Simulation summary

SevenNet-0 (machine-learned potential) predicts that Al<sub>2</sub>GaInO<sub>6</sub> [Cm, #8] (-1% biaxial strain in the (010) plane) has a lowest optical phonon at the zone centre (negative if imaginary) of 92.40 cm⁻¹.
DFT-LDA gives InAl2As3 [P3m1] (+2.4% uniaxial strain along [0001]) a lowest optical phonon at the zone centre (negative if imaginary) of 49.25 cm⁻¹.
optB88-vdW gives ZnMgO<sub>2</sub> [R-3m, #166] a volume of 9.9 Å³/atom.
PBE+D3(BJ) gives Mo<sub>2</sub>W<sub>2</sub>Se<sub>3</sub>Te<sub>5</sub> [Pm, #6] (+1.5% biaxial strain in the (001) plane) a volume of 23.4 Å³/atom.